First-principles data

- 2H-SiC (space group P63mc), started as wurtzite: r2SCAN+D4 (remark: doubtful: it includes the strain energy of another functional's geometry) ΔE (vs. P3m1 phase) 4.18 meV per atom